{"formula": "α-Al2O3", "sg": "R-3c", "case": "Re on Al's site, net spin 1 μB at charge -3 and 0 μB at charge -4", "xc": "HSE06 + one-dimensional multiphonon theory", "remark": "one charge is never the lowest (negative U); an unsure charge correction; the repulsion is overstated; such values missed their lab check badly, and real capture can be far faster", "direct multiphonon capture cross-section at 300 K (electron capture at charge -3) [cm²]": 8.9e-20, "direct multiphonon capture cross-section at 150 K (electron capture at charge -3) [cm²]": 2.6e-21, "direct multiphonon capture cross-section at 450 K (electron capture at charge -3) [cm²]": 4.3e-19, "direct multiphonon capture coefficient at 300 K (electron capture at charge -3) [cm³/s]": 1.7e-12, "activation energy of the capture cross-section near 300 K (electron capture at charge -3) [eV]": 0.11}
{"formula": "polar orthorhombic hafnia", "sg": "#29", "case": "C atom occupying an O lattice site (C_O), O site with 4 Hf ligands, mean bond length 2.18 Å, net spin moment 0 μB when the charge is +4 and 1 μB when it is +3, metastable geometry at charge +4", "xc": "r²SCAN + one-dimensional multiphonon theory with HSE06 coupling", "remark": "it has rearranged away from the named sites; from an extrapolated curve; other routes probably dominate; such values missed their lab check badly, and real capture can be far faster", "direct multiphonon capture cross-section at 300 K (electron capture at charge +4) [cm²]": 8.8e-22}
{"formula": "silicon-I", "case": "Sn-Ni pair (Sn_Si–Ni_i), net spin moment: 1 μB for charge +1, 0 μB for charge 0", "xc": "HSE06 + one-dimensional multiphonon theory", "remark": "the pair isn't bound at some charges; from an extrapolated curve; such values missed their lab check badly, and real capture can be far faster", "direct multiphonon capture cross-section at 300 K (hole capture at charge 0) [cm²]": 1.4e-14, "direct multiphonon capture cross-section at 150 K (hole capture at charge 0) [cm²]": 1.7e-14, "direct multiphonon capture cross-section at 450 K (hole capture at charge 0) [cm²]": 1.1e-14, "direct multiphonon capture coefficient at 300 K (hole capture at charge 0) [cm³/s]": 2.1e-07, "activation energy of the capture cross-section near 300 K (hole capture at charge 0) [eV]": -0.01}
{"formula": "wurtzite zinc oxide", "case": "Pt atom occupying a Zn lattice site (Pt_Zn), net spin moment: 2 μB for charge +2, 1 μB for charge +1", "xc": "HISS + one-dimensional multiphonon theory with HSE06 coupling", "remark": "the spin is unsure; such values missed their lab check badly, and real capture can be far faster", "direct multiphonon capture cross-section at 300 K (hole capture at charge +1) [cm²]": 1.8e-17}
{"formula": "wurtzite gallium nitride", "sg": "#186", "case": "B-Ca pair (B_Ga–Ca_Ga), net spin moment: 1 μB for charge 0, 0 μB for charge -1", "xc": "r²SCAN + one-dimensional multiphonon theory with HSE06 coupling", "remark": "such values missed their lab check badly, and real capture can be far faster", "direct multiphonon capture cross-section at 300 K (electron capture at charge 0) [cm²]": 1.1e-20}
{"formula": "beta-Si3N4", "sg": "P63/m", "case": "Ti on Si's site next to interstitial H, net spin 0 μB at charge -1 and 1 μB at charge -2", "xc": "r²SCAN + one-dimensional multiphonon theory with HSE06 coupling", "remark": "other routes probably dominate; such values missed their lab check badly, and real capture can be far faster", "direct multiphonon capture cross-section at 300 K (electron capture at charge -1) [cm²]": 1.1e-22}
{"formula": "β-gallium(III) oxide", "case": "H-O pair (H_i–O_i), net spin moment: 1 μB for charge +2, 0 μB for charge +1", "xc": "r²SCAN + one-dimensional multiphonon theory with HSE06 coupling", "remark": "the pair isn't bound at some charges; other routes probably dominate; such values missed their lab check badly, and real capture can be far faster", "direct multiphonon capture cross-section at 300 K (electron capture at charge +2) [cm²]": 2.5e-19}
{"formula": "tetragonal STO", "sg": "#140", "case": "missing Ti atom (V_Ti), net spin moment: 1 μB for charge -3, 0 μB for charge -4", "xc": "HISS + one-dimensional multiphonon theory with HSE06 coupling", "remark": "one charge is never the lowest (negative U); depends on the cell's size; may include a distortion of the host itself; from an extrapolated curve; other routes probably dominate; such values missed their lab check badly, and real capture can be far faster", "direct multiphonon capture cross-section at 300 K (hole capture at charge -4) [cm²]": 5.8e-18}
{"formula": "IGZO", "sg": "#10", "case": "N-Si pair (N_O–Si_Ga), ordered-cation model, O site with local environment Ga×2, Zn×2, mean 2.03 Å, N↑ − N↓ equivalent to 1 μB at q = +1 and 0 μB at q = 0", "xc": "DD-r²SCAN + one-dimensional multiphonon theory with HSE06 coupling", "remark": "such values missed their lab check badly, and real capture can be far faster", "direct multiphonon capture cross-section at 300 K (electron capture at charge +1) [cm²]": 2.7e-15, "direct multiphonon capture cross-section at 300 K (hole capture at charge 0) [cm²]": 2.1e-17}
{"formula": "B1 magnesium oxide", "case": "Co atom occupying a Mg lattice site (Co_Mg), total magnetic moment 0 μB for q = +1 and 1 μB for q = 0, metastable configuration at q = 0", "xc": "HSE06 + one-dimensional multiphonon theory", "remark": "the spin is unsure; a lower electronic state was found; a real capture probably passes through an excited state; other routes probably dominate; depends on where the coupling is taken; such values missed their lab check badly, and real capture can be far faster", "direct multiphonon capture cross-section at 300 K (hole capture at charge 0) [cm²]": 1.9e-21, "direct multiphonon capture cross-section at 150 K (hole capture at charge 0) [cm²]": 2e-21, "direct multiphonon capture cross-section at 450 K (hole capture at charge 0) [cm²]": 2.3e-21, "direct multiphonon capture coefficient at 300 K (hole capture at charge 0) [cm³/s]": 1.5e-14, "activation energy of the capture cross-section near 300 K (hole capture at charge 0) [eV]": 0.01}
{"formula": "ordered Hf0.5Zr0.5O2", "sg": "#7", "case": "W-H pair (W_Hf–H_i), total magnetic moment 2 μB for q = -1 and 1 μB for q = -2, metastable configuration at q = -1", "xc": "HSE06 + one-dimensional multiphonon theory", "remark": "such values missed their lab check badly, and real capture can be far faster", "direct multiphonon capture cross-section at 300 K (electron capture at charge -1) [cm²]": 2.9e-16, "direct multiphonon capture cross-section at 150 K (electron capture at charge -1) [cm²]": 1e-16, "direct multiphonon capture cross-section at 450 K (electron capture at charge -1) [cm²]": 4.2e-16, "direct multiphonon capture coefficient at 300 K (electron capture at charge -1) [cm³/s]": 2.5e-09, "activation energy of the capture cross-section near 300 K (electron capture at charge -1) [eV]": 0.03}
{"formula": "4H-silicon carbide", "sg": "#186", "case": "Si-F pair (Si_C–F_i), quasi-cubic (k) C site, total magnetic moment 1 μB for q = +2 and 0 μB for q = +1, metastable configuration for q = +1", "xc": "HISS + one-dimensional multiphonon theory with HSE06 coupling", "remark": "one charge is never the lowest (negative U); such values missed their lab check badly, and real capture can be far faster", "direct multiphonon capture cross-section at 300 K (hole capture at charge +1) [cm²]": 8.9e-18}
{"formula": "wurtzite aluminum nitride", "case": "Re atom occupying an Al lattice site (Re_Al), total magnetic moment 0 μB for q = 0 and 1 μB for q = -1, metastable configuration at q = -1", "xc": "HSE06 + one-dimensional multiphonon theory", "remark": "from an extrapolated curve; such values missed their lab check badly, and real capture can be far faster", "direct multiphonon capture cross-section at 300 K (electron capture at charge 0) [cm²]": 9.5e-16, "direct multiphonon capture cross-section at 150 K (electron capture at charge 0) [cm²]": 1.2e-15, "direct multiphonon capture cross-section at 450 K (electron capture at charge 0) [cm²]": 8.6e-16, "direct multiphonon capture coefficient at 300 K (electron capture at charge 0) [cm³/s]": 2e-08, "activation energy of the capture cross-section near 300 K (electron capture at charge 0) [eV]": -0.01}
{"formula": "alpha-quartz SiO2", "sg": "P3221", "case": "N on O's site next to interstitial Li, net spin 1 μB at charge +1 and 0 μB at charge 0", "xc": "HISS + one-dimensional multiphonon theory with HSE06 coupling", "remark": "such values missed their lab check badly, and real capture can be far faster", "direct multiphonon capture cross-section at 300 K (hole capture at charge 0) [cm²]": 2.3e-20}